DFT results

formula  symmetry  system  functional  D(E) averaged from about 0.2 eV below to about 0.2 eV above EF [states/eV per atom]
Zn2ZrGe2  Cmcm  (001) surface, 9.5 Å film  HSE06  0.367